DFT results

Calculations on a (100)-oriented ordered InP$_{0.6}$Sb$_{0.4}$ surface (space group I$\bar{4}$m2, tetragonal) (d$_{slab}$ = 8.7 Å) with GGA-PBEsol yield a specific surface energy of 0.5 J m⁻².
With r²SCAN+rVV10, we obtain for 1T-SnSe2 (space group P-3m1) (remark: doubtful: it includes the strain energy of another functional's geometry) an E$_f$ of -0.4 eV/atom. Measurements on it find a formation enthalpy of -124.7 kJ/mol (298 K).
Calculations on an isolated sheet of BiMnSbTe$_4$ (space group R3m, rhombohedral) (layer number N = 1) with r²SCAN+rVV10 yield a net magnetic moment μ of 0.7 μ_B/atom.
With SevenNet-l3i5 (machine-learned potential), we obtain for LaYSc2O6 (space group I-42m) an E$_f$ of -3.4 eV/atom.
Calculations on ordered Sn$_{0.875}$Si$_{0.125}$ (space group P$\bar{4}$3m, cubic) with GFN1-xTB (tight binding) yield an atomic volume of 32 Å^3/atom.
Calculations on a (11$\bar{2}$0)-oriented wurtzite CdS surface (d$_{slab}$ = 10.3 Å) with GGA-PBEsol yield a mean nearest-neighbour distance of 2.484 angstrom, a slab thickness d between the centres of the outermost atoms of 8.553 angstrom and a shortest interatomic distance d$_{min}$ of 2.438 angstrom.
Calculations on ordered GaP$_{0.6}$As$_{0.4}$ (space group R3m, rhombohedral) with GGA-PBEsol yield an atomic volume of 21 Å^3/atom.
With BLYP, we obtain for a (010)-oriented Cu$_2$AgNi surface (space group P2$_1$/m, monoclinic) (d$_{slab}$ = 7.9 Å) (remark: doubtful) an average DOS within approximately ±0.2 eV of the Fermi level of 0.497 states/eV per atom.
Calculations on N$_\text{O}$ (6-fold site) in CuBaO$_2$ (space group Cmcm, orthorhombic) (dopant: N, 25%) with r²SCAN yield a lattice constant a of 4.039 angstrom, a unit-cell parameter b of 16.62 angstrom, a cell parameter along the c axis of 4.002 angstrom, a mean distance between the dopant and the closest atom of 1.834 angstrom and a relative change in volume per atom of 1.901 %.
With GGA-PBEsol, we obtain for a (100) film of TaAl3 (about 8 Å thick, with Ni for the outermost Al) a workfunction of 4.1 eV.
Calculations on a (0001)-oriented Sn$_3$Rb surface (space group P6$_3$/mmc, hexagonal) (d$_{slab}$ = 10.7 Å) with GGA-PBEsol yield a specific surface energy of 0.3 J m⁻².
With PBE0@PBE, we obtain for a (010)-oriented AlGa$_2$As$_3$ surface (space group Imm2, orthorhombic) (d$_{slab}$ = 12.2 Å) a computed minimum direct band gap of 2.559 eV.
With GGA-PBE, we obtain for neutral V$_\text{Te}$ in alpha-GeTe (space group R3m, rhombohedral) (supercell of 32 atoms) a mean outward NN displacement Δr around the defect of -0.243 angstrom and a maximum host-atom displacement Δr$_{max}$ of 0.260 angstrom.
Calculations on a (010)-oriented ordered In$_{0.5}$Ga$_{0.5}$N surface (space group Cm, monoclinic) (d$_{slab}$ = 5.0 Å) with SCAN (remark: doubtful: it includes the strain energy of another functional's geometry) yield a specific surface energy of 1.7 J m⁻².
Calculations on LaYO3 (space group P3m1) with HSE06@PBE yield a computed minimum direct band gap of 6.373 eV.
Calculations on AlGa$_2$P$_2$As (space group P3m1, trigonal) with LDA yield an E$_f$ of -0.4 eV/atom.
Calculations on a (111) film of Cu (about 8 Å thick, with Au for the outermost Cu) with r²SCAN yield a workfunction of 5.0 eV.
Calculations on Nb$_2$Ta$_4$N$_3$ (space group C2/m, monoclinic) with GGA-PBE yield an average distance from Nb to its 3 nearest neighbors of 2.175 angstrom and an average distance from Ta to its 3 nearest neighbors of 2.162 angstrom.
With GGA-PBE, we obtain for MnFeGa2F10 (space group C2/m) an E$_f$ of -2.4 eV/atom.
Calculations on neutral V$_\text{N}$ in AlZr$_2$N MAX phase (supercell of 32 atoms) with GGA-PBE yield a mean outward NN displacement Δr around the defect of 0.059 angstrom and a maximum host-atom displacement Δr$_{max}$ of 0.060 angstrom.
Calculations on Mo$_3$SSe$_4$Te (space group Cm, monoclinic) with LDA (remark: doubtful) yield an electron band mass of 0.56 m_0.
Calculations on an isolated sheet of CdI2-type HfS$_2$ (4L) with PBE+D3(BJ) yield an energy of cleavage of 0.4 J m⁻².
Calculations on a neutral Te-on-S antisite (TeS) in Zn3SSeTe (space group P3m1) (24-site supercell, all Δμ = 0 relative to the elemental phases) with GGA-PBEsol yield a defect formation enthalpy ΔH$_f$ of 0.8 eV.
With PBE0@PBE, we obtain for a (110)-oriented Ta$_2$O$_5$ surface (space group Cmmm, orthorhombic) (d$_{slab}$ = 11.0 Å) a conduction band minimum below the vacuum level of 3.1 eV. Measurements on Ta2O5 (phase not stated) find an electron affinity of 3.3 eV.